According to r²SCAN+SOC, Ag3 Ba1 Sc2 (P4/mmm, tetragonal) has an energy of formation of -0.22 eV per atom.
At the MACE-MPA-0 (machine-learned potential) level, Au1 Na1 P2 (Cm, monoclinic) shows an energy of formation of -0.29 eV per atom.
At the LDA level, CdZrZn2 (P4/mmm) (remark: doubtful: it includes the strain energy of another functional's geometry) shows an energy of formation of -0.14 eV per atom.
According to optB88-vdW, Rh6 Ti1 W1 (P-6m2, hexagonal) (remark: doubtful: it includes the strain energy of another functional's geometry) has an energy of formation of -0.46 eV per atom.